{"compound": "Rb2Se (111)/Li2Se (111) interface", "method": "r²SCAN+rVV10", "W_sep [J m-2]": 0.298, "shortest interatomic distance across the interface [Å]": 2.52, "potential step due to the interface dipole [eV]": -1.15}
{"compound": "Im-3m Li(110) on I4/mmm TiH2(101)", "method": "r²SCAN+rVV10", "W_sep [J m-2]": 1.52, "shortest interatomic distance across the interface [Å]": 1.81, "interfacial contact potential [eV]": -0.850}
{"compound": "Im-3m Na(100) on Pnma NiSi(011), fit 4", "method": "r²SCAN+rVV10", "W_sep [J m-2]": 1.57, "shortest interatomic distance across the interface [Å]": 2.71, "interfacial contact potential [eV]": -2.11}
{"compound": "P21/c Pb2O3(10-1) on F-43m TiNiSn(110)", "method": "r²SCAN+rVV10", "W_sep [J m-2]": 3.98, "shortest interatomic distance across the interface [Å]": 1.80, "potential step due to the interface dipole [eV]": 0.192}
{"compound": "ZrTe (10-10)/Ru (0001) interface, fit 2", "method": "r²SCAN+rVV10", "W_sep [J m-2]": 2.04, "shortest interatomic distance across the interface [Å]": 2.53, "interfacial contact potential [eV]": -0.459}
{"compound": "rhombohedral Al2O3 (11-23)/Ba4As2O (001) interface", "method": "r²SCAN+rVV10", "W_sep [J m-2]": 1.73, "shortest interatomic distance across the interface [Å]": 2.39, "potential step due to the interface dipole [eV]": 0.351}
{"compound": "Te (10-10)/In6S7 (001) interface", "method": "r²SCAN+rVV10", "W_sep [J m-2]": 0.230, "shortest interatomic distance across the interface [Å]": 3.24, "potential step due to the interface dipole [eV]": -0.323}
{"compound": "AlAs (100)/Te (10-10) interface", "method": "r²SCAN+rVV10", "W_sep [J m-2]": 1.19, "shortest interatomic distance across the interface [Å]": 2.59, "potential step due to the interface dipole [eV]": 1.07}
{"compound": "Pd (110)/InGaP2 (112) [zincblende (110)] interface, fit 4", "method": "r²SCAN+rVV10", "remark": "this method failed a lab check: work of separation", "W_sep [J m-2]": 3.12}
{"compound": "I4/mmm La2BiO2(103) on P63/mmc Zr(10-11)", "method": "r²SCAN+rVV10", "W_sep [J m-2]": 2.02, "shortest interatomic distance across the interface [Å]": 2.08, "interfacial contact potential [eV]": -0.274}
{"compound": "tetragonal BaTiO3 (110)/Sr3As4 (010) interface", "method": "r²SCAN+rVV10", "W_sep [J m-2]": 0.823, "shortest interatomic distance across the interface [Å]": 2.31, "potential step due to the interface dipole [eV]": 0.163}
{"compound": "monoclinic MoO2 (100)/ferroelectric orthorhombic HfO2 (210) interface, fit 2", "method": "r²SCAN+rVV10", "remark": "this method failed a lab check: work of separation", "W_sep [J m-2]": 2.16}